With the study of adsorption in HSE06+D4 (starting from r2SCAN's structures), we obtain for the (100) surface of Cd2Cr3IrS8 (P4332) a HSE06-D4 E<sub>ad</sub> of H of -0.39 eV.
With r2SCAN, we obtain for Ba<sub>8</sub>Bi<sub>3</sub>AsSe<sub>2</sub> (C2) a r2SCAN-calculated ε<sub>inf</sub> of 8.31.
With HSE06, we obtain for lanthanum pentaphosphide (P2<sub>1</sub>/m) a calculated direct gap E<sub>g</sub>^dir of 0.68 eV.
Calculations on LiGaS2 (Pna21) with r2SCAN yield a r2SCAN-calculated ε<sub>inf</sub> of 4.54.
With r2SCAN+rVV10, we obtain for MoPo2 (P63/mmc) a formation energy from the elements of 0.02 eV per atom.
With r2SCAN+rVV10, we obtain for the (21-1) face of Sr<sub>16</sub>Ge<sub>3</sub>As<sub>2</sub>Te<sub>7</sub> (P1) (remark: may be polar) a surface energy per unit area of 0.71 J/m².
With r2SCAN, we obtain for strontium gold oxide (Sr<sub>2</sub>AuO<sub>3</sub>) (C2/m) a magnetization M of 0.00 μB per atom.
With HSE06, we obtain for ordered Mg<sub>0.2</sub>Zn<sub>0.8</sub>O (Pna2<sub>1</sub>) a formation energy from the elements of -1.78 eV per atom.
With the study of doping limits (r2SCAN+rVV10, against HSE06's band edges), we obtain for strontium silver sulfide (Sr<sub>3</sub>Ag<sub>2</sub>S<sub>4</sub>) (R-3m) a p-type doping limit above the VBM of 0.31 eV, an n-type dopability limit below the conduction-band minimum (CBM) of 1.05 eV and a minimum of the electron and hole doping limits of 0.31 eV.
Calculations on ZnInGaSnAs<sub>2</sub>P<sub>2</sub> (P-42<sub>1</sub>m) with r2SCAN+rVV10 yield a formation energy from the elements of -0.32 eV per atom.
Calculations on the (001) face of V-Ni-Cu-Ga compound V<sub>3</sub>Ni<sub>9</sub>Cu<sub>3</sub>Ga (P2<sub>1</sub>/m) (spin polarization neglected) with r2SCAN yield a surface energy per unit area of 1.27 J/m².
With DD-r2SCANH with spin-orbit coupling, we obtain for lead gallium fluoride (PbGaF<sub>5</sub>) (P2<sub>1</sub>2<sub>1</sub>2<sub>1</sub>) a difference between the lowest direct and fundamental band gaps (E<sub>dir</sub> − E<sub>g</sub>) in DD-r2SCANH of 0.00 eV.
With r2SCAN, we obtain for the (10-10) face of lutetium silver scandium sulfide (LuAg<sub>3</sub>Sc<sub>2</sub>S<sub>6</sub>) (P31m) a surface energy per unit area of 0.62 J/m².
With r2SCAN, we obtain for the Y-Ag-In compound Y<sub>2</sub>Ag<sub>2</sub>In (P4/mbm) a formation energy from the elements of -0.44 eV per atom.
With RPBE, we obtain for the (001) face of rubidium vanadium oxide (RbV<sub>4</sub>O<sub>10</sub>) (C2/m) (remark: on (001), next to O and V) a dissociative chemisorption energy of H<sub>2</sub> with fragments on neighbouring sites at the RPBE level of 1.50 eV.
With r2SCAN, we obtain for the (311) face of silver tantalum oxide (Ag<sub>2</sub>Ta<sub>2</sub>O<sub>7</sub>) (Fd-3m) a surface energy per unit area of 0.97 J/m².
With r2SCAN, we obtain for the (001) face of CsSc<sub>3</sub>RuRhSn (I4/mmm) a surface energy per unit area of 0.06 J/m².
With r2SCAN, we obtain for the (30-1) face of yttrium carbide (Y<sub>3</sub>C<sub>2</sub>) (C2/m) a surface energy per unit area of 0.99 J/m².
With r2SCAN, we obtain for ordered Ga<sub>1.5</sub>Al<sub>0.5</sub>O<sub>3</sub> (Pna2<sub>1</sub>) a volume per atom of 9.8 Å³ per atom.
With r2SCAN, we obtain for yttrium germanide (YGe<sub>3</sub>) (Cmcm) a formation energy from the elements of -0.48 eV per atom.
With r2SCAN, we obtain for Ba<sub>4</sub>TiTe<sub>2</sub>O<sub>12</sub> (R-3m) a formation energy from the elements of -2.48 eV per atom.
With r2SCAN, we obtain for the Hf-Pd-Pt compound Hf<sub>2</sub>Pd<sub>4</sub>Pt<sub>9</sub> (I4/m) an incompressibility of 229 GPa.
With HSE06, we obtain for thallium strontium oxide (Tl<sub>2</sub>SrO<sub>2</sub>) (P6<sub>3</sub>mc) a calculated direct gap E<sub>g</sub>^dir of 2.55 eV and a calculated band gap in the presence of spin-orbit coupling of 2.38 eV.
With HSE06 with spin-orbit coupling where it matters, averaged at 300 K, over all directions, we obtain for zinc aluminum telluride (Zn<sub>2</sub>Al<sub>2</sub>Te<sub>5</sub>) (C2) (carriers: holes) an average hole effective mass (HSE06) of 0.43 m₀.
Calculations on lanthanum niobium oxide (LaNb<sub>3</sub>O<sub>9</sub>) (Pna2<sub>1</sub>) with r2SCAN yield a modulus of rigidity (G) of 83 GPa and an elastic modulus (E) of 215 GPa.
Calculations on tantalum oxytriiodide (P2<sub>1</sub>/m) with r2SCAN+rVV10 yield a volume per atom of 34.2 Å³ per atom.
Calculations on Na2ThBr4Cl2(001) surface (#136) with r2SCAN+rVV10 yield a semi-local DFT ionization potential (IP) of 7.05 eV and a depth of the conduction band minimum below the vacuum level in semilocal DFT of 2.68 eV.
Calculations on Tl2Ti2O7 (Fd-3m) with HSE06 yield a calculated direct gap E<sub>g</sub>^dir of 0.99 eV, a calculated band gap in the presence of spin-orbit coupling of 0.69 eV, a crystal density of 7.99 g/cm^3 and an energy above the convex hull of competing phases of 99 meV per atom.
Calculations on Rb<sub>2</sub>CuVTe<sub>2</sub>Se<sub>2</sub> (Fdd2) with HSE06 yield a calculated direct gap E<sub>g</sub>^dir of 1.58 eV.
Calculations on half-Heusler TiCoSn with r2SCAN yield a calculated band gap of 0.00 eV.
Calculations on NaLiCaZrF<sub>8</sub> (I-4) with HSE06 yield a formation energy from the elements of -3.67 eV per atom.
With r2SCAN, we obtain for Ba<sub>8</sub>Mo<sub>8</sub>O<sub>31</sub>(O<sub>2</sub>) (P1) a crystal density of 4.91 g/cm^3, an energy above the convex hull of competing phases of 24 meV per atom and an atomisation energy per atom of 5.85 eV per atom.